Calculations on the conversion of Al(C₂H₅)* + H* to Al* + C₂H₆* over Al₃Ti(110) with Al termination with RPBE//rev-vdW-DF2 (remark: this method puts whole depositions too far uphill) yield a reaction energy E_rxn, non-interacting separate adsorbates of -0.27 eV.
Calculations on the surface reaction CCHNHC_ads → CCHNC_ads + H_ads on single-crystal Ni(111) with r²SCAN+rVV10//rev-vdW-DF2 (remark: not checked against measurements) yield a reaction energy E_rxn, non-interacting separate adsorbates of 0.06 eV.
Calculations on CHC(CH)N* → CHCCH* + N* on the Si-terminated CoSi₂(111) surface with r²SCAN+rVV10//rev-vdW-DF2 (remark: not checked against measurements; the surface itself rearranges) yield a reaction energy E_rxn, non-interacting separate adsorbates of 0.98 eV.
With RPBE//r²SCAN+rVV10, we obtain for the etch step *MoI2 + *I → MoI3(g) (the Mo is an adatom, and takes I from the terrace) on Mo(110) with 0.9 I per nm² on its terrace (1.12 nm² cell) (remark: not checked against measurements) a ΔEr for forming the adsorbed products, before they desorb of 0.36 eV.
Calculations on the reaction [C4H9S]* + MoO2Cl2 → Cl* + [C4H9S]MoO2Cl at a full inhibitor layer of butanethiol (bound by BuSH + OH* → C4H9S* + H2O; 4.1 per nm²), less one molecule per cell, on native oxide of molybdenum, modeled as amorphous MoO₃ with 4.1 OH per nm² (1.46 nm² surface unit cell) with HSE06-D3(BJ)//r²SCAN+rVV10 (remark: not checked against measurements; its electronic state is in doubt; one patch of a glass that a learned potential made) yield a reaction energy between isolated reactants and isolated products of -0.16 eV.
With r²SCAN+rVV10//rev-vdW-DF2, we obtain for the surface reaction CCH₂CH₂CCCHCHC_ads → CCHCH₂CCCHCHC_ads + H_ads on single-crystal Ru(0001) (remark: not checked against measurements) a reaction energy E_rxn, non-interacting separate adsorbates of -0.20 eV.
Calculations on the reaction Bi (adatom) + P (top layer) → Bi (top layer) + P (adatom) (an adatom's exchange into the top layer) on clean GaP(110) (1.25 nm² cell) with rev-vdW-DF2//r²SCAN+rVV10 (remark: not checked against measurements) yield an energy of reaction of 1.07 eV and a reaction energy to the product at the most stable site found of 1.02 eV.
With r²SCAN+rVV10, we obtain for the reaction O-[C4H12NSi]* + HfCp(NMe2)3 → O-Hf(C5H5)(NMe2)2* + [C4H12NSi]NMe2 (HfCp(NMe2)3 = (cyclopentadienyl)tris(dimethylamido)hafnium) at a full inhibitor layer of bis(dimethylamino)dimethylsilane (bound by SiMe2(NMe2)2 + H* → SiC4H12N* + C2H7N; 2.1 per nm²) on amorphous SiO₂ film surface with an areal OH density of 4.1/nm² (1.45 nm² surface unit cell) (remark: not checked against measurements; one patch of a glass that a learned potential made; the slab has a lower form) a reaction energy with the products still adsorbed, referenced to the separated reactants of 0.60 eV and a reaction energy between isolated reactants and isolated products of -0.39 eV.
Calculations on the reaction O-H* + Ru(tmm)(CO)3 → O-Ru(CO)3(tmm·H)* (Ru(tmm)(CO)3 = tricarbonyl(trimethylenemethane)ruthenium) at a full inhibitor layer of butylphosphonic acid (bound by BuPO3H2 + OH* → PC4H10O3* + H2O; 3.3 per nm²) on amorphous HfO2 with 6.7 OH per nm² (1.19 nm² cell) with ωB97M-V//r²SCAN+rVV10 (remark: not checked against measurements; one patch of a glass that a learned potential made) yield a reaction energy with the products still adsorbed, referenced to the separated reactants of 0.42 eV.
Calculations on the reaction AcOH → OAc* + H* (by O-H scission, with further changes of bonds; AcOH = acetic acid) on bare TiSi₂ (C54) (001) (1.57 nm² surface unit cell) with rev-vdW-DF2//r²SCAN+rVV10 (remark: not checked against measurements; other bonds change too; the slab has a lower form) yield a reaction energy with the products still adsorbed, referenced to the separated reactants of -2.58 eV.
With r²SCAN+rVV10//rev-vdW-DF2, we obtain for SiH₂Cl₂* → SiHCl₂* + H* on Si-terminated TiSi(210) (b < c < a) (remark: not checked against measurements) a reaction energy E_rxn, non-interacting separate adsorbates of -0.15 eV.
Calculations on the surface reaction HN(CH₃)₂_ads → N(CH₃)₂_ads + H_ads on single-crystal Cu(111) with r²SCAN+rVV10//rev-vdW-DF2 (remark: not checked against measurements) yield a reaction energy E_rxn, non-interacting separate adsorbates of 0.56 eV.
Calculations on the etch step *Al + *NH + HCl(g) + H2O(g) → *Al-Cl + *NH-H + H2O(g) (HCl splitting its H-Cl bond over Al and NH, with H2O as the proton's relay) on AlN(101̄0) surface with one terminal Al-F bond per top-layer Al and one terminal N-H bond per top-layer N (0.93 nm² supercell) with HSE06-D3(BJ)//r²SCAN+rVV10 (remark: not checked against measurements; other bonds change too) yield a reaction energy E_rxn (separated reactants to separated products, best of the sites sampled) of 1.19 eV.
Calculations on the etch step *Al + *OH + HBr(g) → *Al-Br + H2O(g) (HBr turning OH into H2O) on hydroxylated α-Al2O3(0001), with 15.3 bridging OH per nm² (1.37 nm² cell) with r²SCAN+rVV10 (remark: not checked against measurements) yield a ΔE (separated reactants → separated products) of 0.34 eV and a reaction energy ΔE = E(separated products) − E(separated reactants), best site found of 0.34 eV.
Calculations on the reaction between adsorbed Al(CH₃CH(CH₂)CH₃)3 and adsorbed Ta(CH₃)₃Cl₂ yielding Al(CH₃CH(CH₂)CH₃)3Cl and Ta(CH₃)₃Cl adsorbates on aluminum-terminated Al₃Ta(110) with RPBE//rev-vdW-DF2 (remark: this method puts whole depositions too far uphill; an adsorbed state has a lower form, perhaps behind a barrier) yield a reaction energy E_rxn, non-interacting separate adsorbates of -1.37 eV.
Calculations on the reaction [C4H9S]* + HfCl4 → Cl* + [C4H9S]HfCl3 at a full inhibitor layer of butanethiol (bound by BuSH + OH* → C4H9S* + H2O; 3.0 per nm²), less one molecule per cell, on hydroxylated m-ZrO₂(1̄11) with 4.5 bridging OH/nm² (1.33 nm² surface unit cell) with HSE06-D3(BJ)//r²SCAN+rVV10 (remark: not checked against measurements) yield a reaction energy between isolated reactants and isolated products of 0.62 eV.